First-principles data

Au3InGa7 [R-3c] / r²SCAN / worst-axis resistivity scaling figure of merit ρ_0 × λ 15.4 ×10⁻¹⁶ Ω m²
Ba2IrAl [R3m], 193Ir Mössbauer spectrum / r2SCAN+rVV10 / δ_IS (Ir, rel. to Ir metal) 1.58 mm/s
V13Mn3 [Amm2] / r²SCAN / number of 3d electrons per vanadium atom in filled states 4.0 / band center ε_3d − E_F of occupied V states -1.54 eV / number of 3d electrons per manganese atom in filled states 5.8 / band center ε_3d − E_F of occupied Mn states -2.24 eV
TiCoZnAl [F-43m] / r²SCAN / Fermi-level density of states 0.094 per eV per atom
Y2RuCu3Ga4 [P-4m2] / r²SCAN / average net Bader charge per Y atom 1.75 e / average net Bader charge per Ru atom -0.81 e / average net Bader charge per Cu atom -0.62 e / average net Bader charge per Ga atom -0.21 e
In2Se5 [Cc] / HSE / calculated direct band gap 1.97 eV / calculated band gap including spin-orbit coupling 1.88 eV
Fe5ZnAl6 [Cmmm] / r²SCAN / magnetic moment 0.26 μB/atom
Na3Tl3CoBr8 [R-3m] / r2SCAN+U+rVV10 shifted to the HSE06 gap / direct absorption edge (α = 1 μm⁻¹) 3.47 eV / calculated excess of the optical onset over the energy gap 0.30 eV / direct absorption edge (α = 10 μm⁻¹) 4.89 eV / α_dir(589 nm) 0.00 per μm / photovoltaic efficiency limit of a 0.5 μm film from direct optical transitions 1.5 %